Simulation summary

orthorhombic K3HF2 (No. 71) was studied in r2SCAN, where its electron DOS effective mass equals 1.1 m0, its effective conduction band density of states (300 K) equals 3.1e+19 cm⁻³, its energy of the next conduction band above the lowest one equals 1.18 eV, its hole effective mass mh* equals 2.7 m0, its effective hole mass for density of states calculations equals 5.6 m0 and its Nv at 300 K equals 3.3e+20 cm⁻³. Within r2SCAN, rhombohedral IrSr3O6 (No. 148) is found to have an electron DOS effective mass of 5.3 m0, an effective conduction band density of states (300 K) of 3.1e+20 cm⁻³, a CB1–CB2 separation within the CBM spin channel of 0.04 eV, an absolute energy difference between the majority- and minority-spin conduction band edges of 0.08 eV, a hole effective mass mh* of 5.4 m0 and an effective hole mass for density of states calculations of 2.9 m0. monoclinic UTl2Cl4F2 (No. 12) was studied in r²SCAN+rVV10, where its electron DOS effective mass equals 25 m0, its effective conduction band density of states (300 K) equals 3.2e+21 cm⁻³, its CB1–CB2 separation within the CBM spin channel equals 0.00 eV, its effective hole mass for density of states calculations equals 22 m0, its Nv at 300 K equals 2.6e+21 cm⁻³ and its separation of the two highest valence bands in the VBM spin channel equals 0.00 eV. Within r2SCAN, trigonal SnTlNaF6 (No. 149) is found to have an electron DOS effective mass of 0.72 m0, an effective conduction band density of states (300 K) of 1.5e+19 cm⁻³, an energy of the next conduction band above the lowest one of 2.51 eV, a hole effective mass mh* of 1.7 m0, an effective hole mass for density of states calculations of 2.6 m0 and a Nv at 300 K of 1e+20 cm⁻³.